rhombohedral W2NiAl3 (R-3m), ε = -4.5% along [0001], all other strain components zero by LAK => near-Fermi-level density of states (DOS, window half-width ≈ 0.2 eV) 0.357 states/eV per atom
tetragonal HfAu2Cu (P4/mmm), in the TaAu2Cu lattice by AM05 => near-Fermi-level density of states (DOS, window half-width ≈ 0.2 eV) 0.531 states/eV per atom
orthorhombic Ca2Cu3 (Immm) by DFT (PBEsol) => near-Fermi-level density of states (DOS, window half-width ≈ 0.2 eV) 0.504 states/eV per atom, polycrystalline shear modulus in the Voigt-Reuss-Hill approximation 24.80 GPa, Hill-averaged Young's modulus 65.13 GPa, polarization-averaged intraband plasma energy 4.537 eV, orientation-averaged ρλ product 14.66 10⁻¹⁶ Ω m², Voigt-Reuss-Hill Poisson ratio ν_VRH 0.313
tetragonal Ti2NiAg (P4/mmm), in the Sc2NiAg lattice by hybrid DFT (HSE06) => near-Fermi-level density of states (DOS, window half-width ≈ 0.2 eV) 0.525 states/eV per atom, electron spin polarization in an energy window around E_F 16.01 %, maximum atom-resolved spin moment 1.046 μ_B
cubic HfCo3B (Pm-3m) by DFT (PBEsol) (remark: doubtful: the average over energy may be far from the value at the Fermi level itself, and can even change the other way) => near-Fermi-level density of states (DOS, window half-width ≈ 0.2 eV) 0.299 states/eV per atom
orthorhombic PbGe3 (Cmcm) by DFT (PBEsol) => near-Fermi-level density of states (DOS, window half-width ≈ 0.2 eV) 0.107 states/eV per atom, polycrystalline shear modulus in the Voigt-Reuss-Hill approximation 28.34 GPa, Hill-averaged Young's modulus 71.71 GPa, Voigt-Reuss-Hill Poisson ratio ν_VRH 0.265, v_L (polycrystal) 3.688 km/s, transverse elastic wave velocity in the polycrystal 2.084 km/s
trigonal Rh3NiGa2 (P-3m1) by DFT (PBEsol) => near-Fermi-level density of states (DOS, window half-width ≈ 0.2 eV) 0.935 states/eV per atom, electron spin polarization in an energy window around E_F -21.73 %, maximum atom-resolved spin moment 0.462 μ_B
tetragonal RuPt4 (I4/m) by DFT (LDA) => near-Fermi-level density of states (DOS, window half-width ≈ 0.2 eV) 1.384 states/eV per atom